First-principles data

Calculations on Rh on Hf's site in HfZrO4 (Pc) (net spin 0 μB at charge -1 and 1 μB at charge -2) with r2SCAN (remark: such barriers missed their lab check, and real ones can be far lower) yield a Marcus barrier for electron capture in charge state -1 of 0.02 eV. With DD-r2SCAN, we obtain for Rh substituting for Si in 3C-SiC (F4̄3m) (net spin 0 μB at charge +1 and 1 μB at charge 0) (remark: the carrier changes its orbital on the way; such barriers missed their lab check, and real ones can be far lower) a Marcus barrier for electron capture in charge state +1 of 0.18 eV, a classical h⁺ capture barrier (CCD curve crossing, q_initial = 0) of 2.31 eV and a Marcus-theory energy barrier to hole capture, initial charge 0 of 1.89 eV. With r2SCAN, we obtain for the complex formed by a substitutional Pt atom and a substitutional Ge atom in Si (net spin 1 μB at charge +1 and 0 μB at charge 0) (remark: the spin is unsure; the pair isn't bound at some charges; the carrier changes its orbital on the way; such barriers missed their lab check, and real ones can be far lower) a Marcus-theory energy barrier to hole capture, initial charge 0 of 0.03 eV. With HSE06, we obtain for Sb substituting for Ga in As1 Ga1 (net spin 0 μB at charge +2 and 1 μB at charge +1) (remark: such barriers missed their lab check, and real ones can be far lower) a Marcus barrier for electron capture in charge state +2 of 0.21 eV, a classical h⁺ capture barrier (CCD curve crossing, q_initial = +1) of 0.57 eV and a Marcus-theory energy barrier to hole capture, initial charge +1 of 0.52 eV.